Calculated properties

At the r²SCAN with semicore states level, an O atom (bonded to 2 In and 2 Ga at 1.99 to 2.27 Å) in low-density a-InGaZnO$_{4}$ (ρ = 4.75 g/cm³) (defect-free, quenched sample 5) (remark: such values missed their lab check; a learned potential made the glass) shows a nuclear quadrupole coupling constant C_Q of ¹⁷O of 2.41 MHz.